DFT results

Ca<sub>2</sub>PI [R-3m] by r2SCAN+rVV10 → modulus of rigidity 25.1 GPa, Young's modulus (Y) 61.8 GPa
Ca<sub>2</sub>BiCl [R-3m], gap: HSE06, wavelength: 589, thickness: 500 by r2SCAN+rVV10 with independent particles and HSE06's gap, where absorption reaches 1 per μm → threshold energy hν for an absorption coefficient of 1 per micron 1.10 eV
vacancy-ordered double perovskite rubidium hafnium chloride [Fm-3m] by r2SCAN+rVV10 → cell volume per atom 28 A^3/atom